Calculations on bismuth-IV (+1.5% biaxial strain in the (100) plane, other dimensions held) with PBEsol (remark: doubtful) yield an energy relative to the unstrained cell of 5.116 meV/atom.
Calculations on trigonal HfO6Ta2 (P-3m1, #164) with PBEsol yield a formation energy of -2.85 eV/atom.
With PBEsol, we obtain for monoclinic GaIn3N6Sc2 (Cm, #8) (remark: doubtful) a hole mass (harmonic mean over directions) of 0.506 m_e.
With PBE, we obtain for wurtzite indium phosphide a shear modulus (Hill average) of 31.07 GPa, a Young's modulus (Hill average) of 79.41 GPa and an energy relative to the zinc blende structure of 6.03 meV/atom. Experiment gives InP (F-43m) a shear modulus of 34 GPa and a Young's modulus of 86 GPa.
Calculations on wurtzite LiF (P63mc) (-2% biaxial strain in the (0001) plane) with PET-OMAD-S (machine-learned potential) yield an energy relative to the unstrained cell of 2.498 meV/atom and a mean in-plane stress, positive in tension of -2.151 GPa.
Calculations on tetragonal Ba2O6RuTa (P4/mmm, #123) with PET-OMat-S (machine-learned potential) (remark: without LO-TO splitting) yield a highest zone-center phonon frequency of 689 cm-1.
With SCAN, we obtain for Hf3TiO8 (P2/m) (+0.5% biaxial strain in the (100) plane) an energy relative to the unstrained cell of 0.549 meV/atom and a mean in-plane stress, positive in tension of 1.677 GPa.
Calculations on cubic AuGaHfSc (F-43m, #216) with PBEsol yield a formation energy of -0.53 eV/atom.